| formula | symmetry | functional | result |
|---|---|---|---|
| C$_8$H$_{10}$K$_4$O$_{13}$ | C2 | hybrid DFT (HSE06) | calculated E$_g$ 6.32 eV |
| Bi4 Rh2 Sr3 | C2/m | r2SCAN+rVV10 | cell volume per atom 28.7 A^3/atom |
| Mg3 O6 Se1 | R$\bar{3}$ | hybrid DFT (HSE06) | calculated smallest direct gap 4.89 eV; calculated E$_{gap}$ with SO coupling 4.61 eV |
| As1 O4 Ta1 | C2/m | r2SCAN+rVV10 | electron effective mass along the b axis 2.0 m_0; effective mass m$_n$* for electrons 6° away from [101] 2.1 m_0; effective mass m$_n$* for electrons 15° away from [10$\bar{1}$] 4.3 m_0 |
| Al2 S2 Se2 Sr1 | Cccm | r2SCAN + SOC | spin splitting of the valence band 0.00 meV; coefficient α of the SOC-induced valence-band spin splitting 0.00 eV Å; SOC-induced conduction-band spin splitting 0.00 meV; SOC-induced spin-splitting parameter α (conduction band) 0.00 eV Å |
| TiTaMo | P3m1 | DFT (r2SCAN) | hyperbolic spectral bandwidth Δ(ħω) 0.00 eV; mean imaginary part of the interband dielectric function from 800 to 2500 nm 56 |
| C$_{18}$H$_{14}$FNO$_3$S | P$\bar{1}$ | r2SCAN+rVV10 | hole effective mass at 14° from the normal to the bc plane 12 m_0; m$_h$* (23° from b*) 16 m_0; hole eff. mass (11° from [01$\bar{1}$]) 42 m_0 |
| B1 Sc5 Te4 | I4/m | DFT (r2SCAN) | N(E$_F$) with SOC 0.34 per eV per atom |
| AuNbS2 | P63/mmc | DFT (r2SCAN) | reflectivity for light of wavelength 450 nm 33 %; reflectivity for light of wavelength 550 nm 39 %; reflectivity for light of wavelength 633 nm 42 %; reflectivity for light of wavelength 650 nm 43 % |
| Ba4 Mg5 Sr1 | P4/mmm | DFT (r2SCAN) | modulus of rigidity (G) 11.1 GPa; Young modulus 27.4 GPa; Poisson's ratio 0.24; mass density 3.07 g/cm3; B 17.3 GPa; universal anisotropy 2.1 |
| Y1 Zn4 Zr1 | F$\bar{4}$3m | DFT (r2SCAN) | net magnetization 0.31 μ_B/atom |
| Cu4 Mg1 Si2 | R$\bar{3}$m | DFT (r2SCAN) | average Mg Bader charge 1.64 e; average Cu Bader charge -0.24 e; average Si Bader charge -0.33 e |
| Sb2 Si1 Zr1 | Pm | DFT (r2SCAN) | EFG tensor eigenvalue V$_{zz}$ for Zr 2.65 ×10²¹ V/m²; Zr quadrupolar asymmetry parameter η$_Q$ 0.18; size of the Zr NMR quadrupolar coupling C$_Q$ 11.3 MHz; max. NQR freq. (Zr) 3.36 MHz; EFG tensor eigenvalue V$_{zz}$ for Si 3.03 ×10²¹ V/m²; Si quadrupolar asymmetry parameter η$_Q$ 0.96 |
| C1 Ta2 | Pnma | DFT (r2SCAN) | single-crystal elastic constant C11 504 GPa; single-crystal elastic constant C12 147 GPa; single-crystal elastic constant C13 169 GPa; single-crystal elastic constant C22 525 GPa; single-crystal elastic constant C23 147 GPa; single-crystal elastic constant C33 513 GPa |
| Mg8 Pd2 Ru1 | Immm | DFT (r2SCAN) | size of the Pd NMR quadrupolar coupling C$_Q$ 64.7 MHz; max. NQR freq. (Pd) 17.2 MHz |
| Hg1 O6 Sn1 Te1 | P$\bar{3}$1c | DFT (r2SCAN) | enthalpy of formation -1.16 eV/atom |